Simulation summary

When double perovskite Ba₂NiMoO₆ (Fm3̄m, no. 225) is calculated with r2SCAN+U, the heat of formation is -2.49 eV/atom.